Q: What does PBE+D3(BJ) give for ZrSnAs₂I₂ (P2/m)?
A: The computed energy band gap is 0.00 eV.